{"formula": "Sr7MgSi4", "sg": "P-43m", "xc": "PBEsol+D3(BJ)", "remark": "doubtful: it includes the strain energy of another functional's geometry", "energy relative to the composition-weighted average of Mg₂Si and Sr₂Si in their Fm3̄m forms [meV atom⁻¹]": 33.73}